binary-encounter-Bethe (BEB) theory on G0W0 levels//ωB97X-D3(BJ) gives gaseous HfF4(AsH3) (name: (arsine)tetrafluorohafnium) (remark: not checked against measurements) an electron-impact ionization rate coefficient (Maxwellian electrons, kT = 2 eV) of 8.6e-17 m³/s, an electron-impact ionization rate coefficient (Maxwellian electrons, kT = 3 eV) of 1.1e-15 m³/s, an electron-impact ionization rate coefficient (Maxwellian electrons, kT = 5 eV) of 1e-14 m³/s and an electron-impact ionization rate coefficient (Maxwellian electrons, kT = 10 eV) of 6.7e-14 m³/s.

r²SCAN predicts that interstitial Ge in a-Si:H with 10 at.% H (charge state q = 0, lowest-energy site per supercell, averaged over supercells) (remark: not checked against measurements; a learned potential made the glass) has a solution energy (against bulk Ge) of -0.31 eV and a solution energy (against a free Ge atom) of -4.18 eV.

r²SCAN+rVV10 gives one Ar atom in vitreous Ga₂O₃ (lowest-energy site in one cell, centered 2.38 Å from the nearest atom of the pristine glass, shortest contact Ar–O 2.64 Å) (remark: not checked against measurements; a learned potential made the glass) a solution energy (from the free gas, negative if bound) of 0.72 eV and a zero-point correction to the solution energy of 0.03 eV.

r²SCAN+rVV10 gives P [Cmce, orthorhombic] (black phosphorus structure, a < c < b, shear on (010) along [101], other stresses relaxed) a strain energy (at 1.4% shear strain) of 0.0 meV/atom, a strain energy (at 3.5% shear strain) of 0.3 meV/atom, a strain energy (at 7% shear strain) of 1.4 meV/atom, a strain energy (at 10.5% shear strain) of 3.4 meV/atom, a strain energy (at 12.2% shear strain) of 4.8 meV/atom and a strain energy (at 14% shear strain) of 6.2 meV/atom.